DFT results

c-HfO2 (100) slab in vacuum (Fm-3m, 8 cation layers), adsorbate-free, no symmetry breaking allowed | HSE06 on r2SCAN+rVV10 geometries (remark: this method missed its lab check; keeps its phase only while its symmetry is held; the k-mesh can miss a band edge) | ionisation energy (from the bulk band edge, mean of both faces) 8.88 eV